First-principles data

Task: estimate the r²SCAN result for PtZn3 in Pmmn.
Answer: absorptive part of the interband relative permittivity at 0.5 eV 50, absorptive part of the interband relative permittivity at 0.75 eV 45, absorptive part of the interband relative permittivity at 1 eV 42, absorptive part of the interband relative permittivity at 1.25 eV 30, absorptive part of the interband relative permittivity at 1.5 eV 24 and absorptive part of the interband relative permittivity at 2 eV 12

Q: What does r2SCAN+rVV10 give for TlMnScSe₃ in No. 63?
A: The m*_DOS (electrons) is 6.0 m₀, the effective density of states at the conduction band edge at room temperature is 3.7e+20 cm^-3, the energy separation to the next conduction band of the same spin is 0.00 eV, the effective hole mass is 1.0 m₀, the hole DOS effective mass is 2.5 m₀ and the N_V (300 K) is 9.7e+19 cm^-3.

Task: estimate the r2SCAN+rVV10 result for HgInSeI in No. 156.
Answer: hole effective mass in the ab plane 2.7 m₀ and m_h* along c 0.16 m₀

Task: estimate the HSE06 result for ZnSb in No. 2.
Answer: computed energy gap 0.00 eV
When ZnSb (Pbca) is measured, the band gap is 0.56 eV.

Q: What does r²SCAN give for KAgGaF₆ in No. 5?
A: The Ag atomic magnetic moment μ(Ag) is 0.59 μ_B.

Task: estimate the r²SCAN result for ZrTi₂Ga₂ in No. 127.
Answer: total magnetic moment per atom 0.00 μ_B/atom

Task: estimate the r2SCAN+rVV10 result for Cs₂AuCl in No. 63.
Answer: volume 40.2 Å³ per atom

Task: estimate the r²SCAN result for Y₂Pd₄Pt₂B in No. 123.
Answer: C11 243 GPa, C12 102 GPa, C13 125 GPa, C33 208 GPa, C44 37.8 GPa and C66 17.2 GPa

Task: estimate the r²SCAN result for ScPaGe₂O₈ in No. 119.
Answer: computed E_g^dir (with SOC) 3.34 eV

Task: estimate the r2SCAN+rVV10 result for NiPd₃Te₈ in No. 12.
Answer: reflectance at a wavelength of 450 nm 70 %, reflectance at a wavelength of 550 nm 75 %, reflectance at a wavelength of 633 nm 76 % and reflectance at a wavelength of 650 nm 76 %

Q: What does r2SCAN+rVV10 give for LiZrCl4 in P2/m?
A: The total magnetic moment per atom is 0.03 μ_B/atom.

Task: estimate the r²SCAN result for SrO in No. 194.
Answer: rate of change of the band gap with pressure 7.9 meV/GPa, computed derivative of the band gap with respect to ln V -0.70 eV, computed a_V (lowest direct gap) -6.07 eV and bulk modulus 89.7 GPa
In experiments on SrO (Fm-3m), the bulk modulus is 89.28 GPa (298 K, isothermal).

Q: What does r²SCAN give for W₇Mn in No. 166?
A: The W 5d contribution to N(E_F) in states per eV per W atom is 0.37 and the Mn 3d contribution to N(E_F) in states per eV per Mn atom is 0.64.

Q: What does HSE06 give for Ba₃Ag₂Ge₂ in No. 12?
A: The computed energy gap is 0.00 eV.

Task: estimate the r2SCAN+rVV10 result for K2LiLaBr6 in P21/c.
Answer: m*_DOS (electrons) 39 m₀, effective density of states at the conduction band edge at room temperature 6.2e+21 cm^-3, energy separation to the next conduction band 0.00 eV, effective hole mass 7.0 m₀, hole DOS effective mass 10 m₀ and N_V (300 K) 8.1e+20 cm^-3

Task: estimate the HSE06 result for RbMg₂TlBi₂ in No. 99.
Answer: computed energy gap 0.67 eV

Task: estimate the r²SCAN result for Ti₃NbAu₂C₂ in No. 156.
Answer: bulk modulus K 179 GPa

Q: What does r²SCAN give for K₄GeO₃(NH₂)₂ in No. 14?
A: The N–H nearest-neighbor distance is 1.02 Å, the Ge–O nearest-neighbor distance is 1.75 Å and the K–O nearest-neighbor distance is 2.58 Å.

Task: estimate the r2SCAN+U result for Y2V2O7 in P-1.
Answer: mean Bader atomic volume of yttrium 13.2 Å³, mean Bader atomic volume of vanadium 8.1 Å³ and mean Bader atomic volume of oxygen 16.7 Å³

Q: What does r²SCAN give for LaMnNiSi₂ in No. 119?
A: The log-log slope of magnetic moment versus volume is 0.59 and the bulk modulus is 108 GPa.

Q: What does HSE06 give for Li₂PbMg₃O₆ in No. 12?
A: The computed minimum direct energy gap is 3.76 eV, the computed fundamental gap including spin–orbit effects is 3.56 eV and the computed E_g^dir (with SOC) is 3.76 eV.

Task: estimate the r2SCAN+rVV10 result for InNb4Te4Se4 in R3m.
Answer: valence band edge splitting ΔE_v between spin channels 0.18 eV and conduction band edge splitting ΔE_c between spin channels 0.07 eV

Task: estimate the r²SCAN result for La₈Ge₅As in No. 82.
Answer: C11 99.2 GPa, C12 32.3 GPa, C13 31.4 GPa, C33 97.4 GPa, C44 25.4 GPa and C66 25.6 GPa

Task: estimate the r2SCAN+rVV10 shifted to the HSE06 gap result for C₂₁H₂₄O₈S₂ in No. 1.
Answer: long-wavelength limit of the optical refractive index n_∞ 1.68, clamped-ion dielectric permittivity ε(∞) 2.83, refractive index at 589 nm 1.71, birefringence Δn at long wavelengths 0.123, optical anisotropy Δn (589 nm) 0.140 and Abbe number (ν_d) 31